Computed values

Task: estimate the scalar-relativistic PBE0 result for an isolated neutral Zn–Kr atom pair (lowest electronic state found, head-on collision, by centre-of-mass energy) (remark: not checked against measurements).
Answer: distance of closest approach (at 1 eV) 2.426 Å, distance of closest approach (at 3 eV) 2.026 Å, distance of closest approach (at 10 eV) 1.642 Å, distance of closest approach (at 30 eV) 1.341 Å, distance of closest approach (at 100 eV) 1.041 Å and distance of closest approach (at 300 eV) 0.811 Å

Task: estimate the r2SCAN+rVV10 result for Si2H6 adsorbed on bare TiSi2(001), Strukturbericht type C54 (coverage 0.64 per nm², intact) (remark: partly dissociated, with a bond stretched by over 18%; the thin slab distorts; the surface is metastable, as it has a lower form; at best metastable, as a reacted form is lower in r2SCAN+rVV10).
Answer: deformation energy of the surface 0.33 eV, deformation energy of the adsorbate 4.60 eV, interaction energy of the deformed adsorbate and surface -6.59 eV and nonlocal dispersion term of the adsorption energy -0.40 eV

Task: estimate the HSE06+rVV10 on r2SCAN+rVV10 geometries result for Co adatom on free-standing graphene with a hexavacancy (one six-membered ring missing) whose 6 rim atoms are replaced by O (remark: not checked against measurements; assumes that the spin changes freely).
Answer: barrier to pass through the sheet from where it lands 1.41 eV

Q: What does ωB97M-V//ωB97X-D3(BJ) give for gaseous HfH3 (name: hafnium trihydride) (remark: not checked against measurements; spin-contaminated)?
A: The vertical electron affinity is 0.34 eV.

Task: estimate the r2SCAN+rVV10 result for a C atom (bonded to 3 H and S) of gaseous methanesulfonic acid (MeSO3H) (isolated molecule).
Answer: bond length C-H 1.09 Å and bond length C-S 1.77 Å

Task: estimate the HSE06 + one-dimensional multiphonon theory result for the point defect Au_i in β-silicon nitride in P63/m, no. 176 (net spin 1 μB at charge 0 and 0 μB at charge -1) (remark: other routes probably dominate; such values missed their lab check badly, and real capture can be far faster).
Answer: direct multiphonon capture cross-section at 300 K (hole capture at charge -1) 1.4e-24 cm², direct multiphonon capture cross-section at 450 K (hole capture at charge -1) 5.5e-24 cm², direct multiphonon capture coefficient at 300 K (hole capture at charge -1) 1.6e-17 cm³/s and activation energy of the capture cross-section near 300 K (hole capture at charge -1) 0.06 eV

Task: estimate the scalar-relativistic r2SCAN result for an isolated neutral Al–Br atom pair (lowest electronic state found, spin-unrestricted).
Answer: net number of unpaired spins (0.2 Å apart) 2, net number of unpaired spins (0.25 Å apart) 2, net number of unpaired spins (0.3 Å apart) 4, net number of unpaired spins (0.35 Å apart) 2, net number of unpaired spins (0.4 Å apart) 2 and net number of unpaired spins (0.6 Å apart) 2

Q: What does PBEsol ΔSCF on r2SCAN+rVV10 geometries give for an N atom (in C9H24HfN3; bonded to 2 C and Hf, and to Si of the surface) of the adsorbed product of the step Hf(NEtMe)4 → Hf(NEtMe)3* + NEtMe* on clean Si(100)-p(2×2) with buckled dimers (coverage 0.85 per nm²) (remark: not checked against measurements; the product may have lower forms)?
A: The core-level N 1s binding-energy shift (relative to N bonded to 2 C and Hf in gaseous Hf(NEtMe)4) is 1.50 eV.

Task: estimate the transition-state theory on r2SCAN+rVV10 result for the reaction Mo(NMe2)4 → Mo(NMe2)3* + NMe2* (with further changes of bonds; Mo(NMe2)4 = tetrakis(dimethylamido)molybdenum) on OH-covered Cu2O(100) (5.6 bridging OH per nm²), a model for native Cu oxide (1.43 nm² cell, gas at 10 Pa) (remark: this method missed its lab check on sticking probabilities; a lower path may exist; its electronic state is in doubt; with estimated vibrations).
Answer: log10 of the prefactor of the reaction from the adsorbed state in s⁻¹ (250 °C) 10.7 and log10 of the rate constant of the reaction from the adsorbed state in s⁻¹ (250 °C) 3.9

Q: What does scalar-relativistic PBE0 give for an isolated pair of neutral Na and Tl atoms (lowest electronic state found, relative to the separate atoms) (remark: not checked against measurements)?
A: The interaction energy (0.25 Å apart) is 8499.8 eV, the interaction energy (0.3 Å apart) is 5462.0 eV, the interaction energy (0.35 Å apart) is 3689.3 eV, the interaction energy (0.4 Å apart) is 2587.4 eV, the interaction energy (0.45 Å apart) is 1858.7 eV and the interaction energy (0.5 Å apart) is 1356.6 eV.

Task: estimate the harmonic transition-state theory on RPBE//rev-vdW-DF2 result for *SiI(CH3)3 → *Si(CH3)3 + *I over Cu(111).
Answer: log10 of the backward rate constant in s⁻¹ (300 °C, per site at unit coverages) 1.6 and log10 of the reaction probability per collision from the gas (300 °C) -15.1

Q: What does rev-vdW-DF2//r2SCAN+rVV10 give for the reaction C3H9Si* + H2O → C3H10OSi + H* at a full inhibitor layer of hexamethyldisilazane (bound by SiMe3(NHSiMe3) + H* → SiC3H9* + SiC3H11N; 2.5 per nm²) on OH-terminated amorphous HfO2 (6.7 OH nm⁻²) (1.19 nm² cell) (remark: r2SCAN+rVV10 missed its lab check on layers' densities and losses; one patch of a glass that a learned potential made)?
A: The activation barrier (from the adsorbed state) is 2.04 eV, the transition-state energy (relative to the separated reactants) is 1.18 eV, the reaction energy (from the separated reactants to the adsorbed products) is -0.26 eV, the reaction energy (from the separated reactants to the separated products) is 0.40 eV and the desorption energy of the gaseous product is 0.67 eV.

Task: estimate the RPBE//rev-vdW-DF2 result for AlF2I/γ-TiAl(110) (Al-terminated) (remark: the same calculation in rev-vdW-DF2 missed its lab check on binding energies).
Answer: harmonic free energy of adsorption at 10 Pa (200 °C) -0.22 eV, harmonic free energy of adsorption at 10 Pa (300 °C) 0.05 eV and harmonic free energy of adsorption at 10 Pa (400 °C) 0.32 eV

Q: What does rev-vdW-DF2 give for the reaction SiH3CH3* → SiH2CH3* + H* on Si-terminated HfSi(210) (axes b < c < a) (remark: this method missed its lab check)?
A: The activation barrier from the adsorbed reactant is 0.19 eV and the energy of the transition state relative to the gas-phase reactant is -1.07 eV.

Task: estimate the r2SCAN result for B segregant at the Ta-terminated Ir(111)/WC-type TaN(0001) coincidence interface (one solute atom per 1.02 nm², matched at 16:13 surface cells, rotated by 13.9°, TaN strained by 2.7% and 2.7%) (remark: this method missed its lab check; an idealized interface, with no sites tried inside the TaN; the host has moments that may be an artifact; the conductor would break within itself first).
Answer: Rice-Wang change in the work of separation per solute atom (negative if embrittling) (solute on the TaN fracture surface) -0.29 eV and change in the work of separation per area (solute on the TaN fracture surface) -0.05 J/m²

Task: estimate the HSE06 result for the C interstitial near the SiO2/4H-SiC(11-20) interface (4.7 Å into the amorphous SiO2 from interface 1, bonded to 2 O + 1 Si at charge +2, bonded to 1 O + 2 Si at charge -2, Fermi level at the VBM of 4H-SiC, against graphite) (remark: one site in one model; not converged with the cell's size; not checked against measurements).
Answer: formation energy (charge -1) 7.21 eV and formation energy (charge -2) 10.80 eV

Task: estimate the HSE06//r2SCAN+rVV10 result for the removal of one surface atom as Ge(g) on initially bare Ge(100), with buckled dimers (p(2×2)), after adsorbing 12.5 O per nm² (1.28 nm² cell) (remark: not checked against measurements; a rebuilt layer, which a real surface needn't reach; an upper bound).
Answer: removal energy (at the easiest site found, with any ligands taken from the surface) 5.08 eV

Task: estimate the RPBE//rev-vdW-DF2 result for OBO* on Mo(110) (remark: the same calculation in rev-vdW-DF2 missed its lab check).
Answer: formation energy (against H2O(g), BH3(g) and H2(g)) -2.86 eV

Task: estimate the RPBE ΔSCF on r2SCAN+rVV10 geometries result for a surface Rh atom (bonded to 9 Rh, and to Cl and Nb of the adsorbate; 0.1 Å above the adsorbate-free surface's top heavy atom; one of 2 alike) beside reacted NbCl5 (split into Cl4Nb (on Rh) and Cl (on Rh)) on bare Rh(111) (coverage 1.01 per nm²) (remark: its lab check passed, but had no case like this; other products may be lower).
Answer: core-level Rh 3d5/2 binding energy (from the Fermi level, calibrated to one measured line) 306.95 eV and core-level Rh 3d5/2 binding-energy shift (relative to the substrate's own line) -0.27 eV

Task: estimate the PBEsol result for a 6-atom Ta cluster on monolayer WSe2 (lowest form found, unreacted with the surface) (remark: the same calculation in r2SCAN+rVV10 missed its lab check; rests on an intact structure that is metastable against reacting with the surface).
Answer: binding energy per atom against isolated adatoms (positive if bound) 3.77 eV, energy to detach one atom as an isolated adatom 5.27 eV and energy to split into adsorbed clusters of 4 and 2 atoms 6.83 eV

Q: What does r2SCAN+rVV10 give for the ligand transfer F* + SiCl2(CH3)2 → Cl* + SiFCl(CH3)2, which hands Cl to a top Si atom (originally bonded to 3 O and 1 F) on α-cristobalite SiO2(101) with an F coverage of 4.9 nm⁻² (1.63 nm² cell)?
A: The Bader charge of the reacting F atom at the transition state is -0.91 e and the Bader charge of the reacting Cl atom at the transition state is -0.73 e.

Q: What does PBE0-D3(BJ)//ωB97X-D3(BJ) give for the gas-phase ion-pair formation e⁻ + SbMe2(iPr) → SbMe2⁻ + iPr⁺ + e⁻ (remark: not checked against measurements)?
A: The thermochemical threshold energy at 0 K is 8.74 eV.

Q: What does r2SCAN+rVV10//rev-vdW-DF2 give for CH3N(CH3)CH2CHN(CH2)CH2 on Si-terminated NiSi2(111) (remark: the same calculation in rev-vdW-DF2 missed its lab check)?
A: The formation energy (against CH4(g), NH3(g) and H2(g)) is 5.85 eV.

Task: estimate the r2SCAN+rVV10 on rescaled rev-vdW-DF2 geometries result for Mg in place of one Co atom in the top plane of the ferromagnetic Co(0001) surface (Mg relaxes off the site) (remark: the same calculation in rev-vdW-DF2 missed its lab check on pure metals).
Answer: substitution energy (Mg taken from solid Mg, Co returned to ferromagnetic solid Co) -0.33 eV and segregation energy (from the like site 4.0 Å deep, negative if this site is favored) -1.40 eV

Task: estimate the HSE06 on r2SCAN geometries result for the inversion domain boundary of the type IDB* on (10-10) in CdS in P63mc (under 3% compressive strain along the plane's normal, counting the work against that constant stress, repeated every 28 Å) (remark: not checked against measurements).
Answer: theoretical band gap without the fault 2.188 eV

Q: What does r2SCAN+rVV10 give for zinc blende Al0.75Sc0.25N with Zn on 4.17% of the cation sites and O on 4.17% of the anion sites (stress-free, one quasi-random Al34Sc12Zn2N46O2 cell)?
A: The effective coordination number of N is 3.9, the mean bond length of N is 1.934 Å, the effective coordination number of O is 3.4 and the mean bond length of O is 1.971 Å.

Q: What does r2SCAN + Boltzmann transport with a constant mean free path give for HfTe3 (hafnium tritelluride) in P21/m, no. 11 (r2SCAN structure, axes b < a < c) (remark: not checked against measurements; without dispersion, so weakly bound layers or chains may lie too far apart)?
A: The transverse orbital magnetoresistance Δρ/ρ (averaged over three axes, with field times mean free path at 100 T nm) is 1.7 %, the transverse orbital magnetoresistance Δρ/ρ (averaged over three axes, with field times mean free path at 1000 T nm) is 42 %, the longitudinal orbital magnetoresistance Δρ/ρ (averaged over three axes, with field times mean free path at 100 T nm) is 0.87 % and the longitudinal orbital magnetoresistance Δρ/ρ (averaged over three axes, with field times mean free path at 1000 T nm) is 14 %.

Q: What does r2SCAN give for nitrogen vacancy near the Si3N4/Si(001) interface (2.1 Å into the amorphous Si3N4 from interface 1, at a site bonded to 3 Si) (remark: one site in one model; the same calculation in HSE06 missed its lab check)?
A: The transition level above valence band of Si (+1/0) is 0.31 eV.

Task: estimate the B2GP-PLYP-D3(BJ)//ωB97X-D3(BJ) result for the gas-phase dissociation iPr-fmd → (CH3)2CHNCHNC(CH3)2 + H (parent molecule: the neutral radical of the N,N'-diisopropylformamidinato ligand) (remark: not checked against measurements).
Answer: bond dissociation energy at 0 K 1.27 eV

Q: What does LAK with a full core hole on r2SCAN geometries give for an O atom (of a hydroxyl; neighbours In at 2.18 Å (which has 5 O), In at 2.20 Å (6 O), In at 2.25 Å (5 O); H at 0.972 Å; 0.97 Å from the defect) at interstitial H (charge +1; as a hydroxyl; nearest metals In at 2.6 Å, In at 2.6 Å, In at 2.7 Å, In at 3.1 Å and In at 3.3 Å) in a-In2O3 (remark: such values missed their lab check; a learned potential made the glass)?
A: The shift of the onset of the O K-edge absorption (relative to the same atom without the defect) is 2.30 eV and the shift of the centroid of the O K-edge absorption (relative to the same atom without the defect) is 1.04 eV.

Q: What does B2GP-PLYP-D3(BJ)//ωB97X-D3(BJ) give for gaseous BiI (name: bismuth monoiodide) (remark: not checked against measurements; a ground state's spin is unsure; probably a little low, as the bonds to iodine come out too short)?
A: The anion vertical detachment energy is 1.68 eV.

Q: What does PBEsol on r2SCAN geometries give for iron on a zinc site at an I1-type (0001) stacking fault in ZnO (zinc(II) oxide) in P63mc, no. 186 (charge +1) (remark: not checked against measurements)?
A: The segregation energy (on the site nearest the fault plane, negative if bound, from the side of the polar fault on which the guest's energy is lower) is 0.024 eV and the segregation energy (on the lowest site near the fault, negative if bound, from the side of the polar fault on which the guest's energy is lower) is 0.005 eV.